Calculated properties

WO₃ (tungsten(VI) oxide) (space group P-42₁m, No. 113), point defect Pd_W, 1 in every 8 substituted | r²SCAN+rVV10 | net spin moment of the cell: 2 μB | largest spin moment on one atom: 0.779 μB
Hf2Zn2Ga (space group Cmmm), (110) surface, 8.0 Å film | HSE12+SOC | work function: 3.78 eV
Al4Ta2C5 (space group C2/m), neutral C vacancy (next to 4 Al), 33-atom cell, from the pure elements | GGA-PBEsol | defect formation energy: 0.95 eV
La₃PtTe₂(100) surface (space group I4/mmm, No. 139), 4.5 Å thick film | GGA-PBEsol | surface energy: 0.83 J/m2